First-principles data

Hf₃Zn₂In (P4/mmm) by HSE (remark: without LO-TO splitting) => highest zone-center phonon frequency 181 cm-1
K₂OsO₂Br₃Cl (Fmm2) by MS0 (remark: doubtful) => mean electron effective mass 7.40 m_e